SevenNet-0 (machine-learned potential) gives MgCd2Zn6 (space group C2/m) a mean atomic volume of 18.0 Å³ per atom.
MACE-MPA-0 (machine-learned potential) predicts that LaCuS3 (space group R-3c, rhombohedral) has a mean atomic volume of 19.6 Å³ per atom.
DFT (r2SCAN) predicts that YAgSSe (space group P2_1, monoclinic) has a mean atomic volume of 23.2 Å³ per atom.
DFT-PBEsol predicts that Co4Pd (space group I4/mmm, tetragonal) has an electronic DOS in a window of about ±0.2 eV centered on the Fermi energy of 1.073 states/eV per atom, a DOS spin polarization near EF of -70.67 % and a maximum local spin moment of 1.814 Bohr magnetons.
DFT-PBEsol gives Fe2Ni9As (space group P4/mmm, tetragonal) (P = 5 GPa) a mean atomic volume of 10.5 Å³ per atom.
N12 predicts that Mo6Co7 (space group R-3m, rhombohedral) (P = 4.5 GPa) has a total magnetic moment per atom of 0.12 μ_B/atom.
LDA+SOC predicts that Sr2Pd3MgBi4 (space group P-4m2, tetragonal) (remark: doubtful: it includes the strain energy of another functional's geometry) has a formation enthalpy of -0.56 eV/atom.
B1WC gives LiZn2GaS4 (space group I-42m) (-2.4% biaxial strain in the (100) plane) a theoretical VBM–CBM gap of 3.59 eV.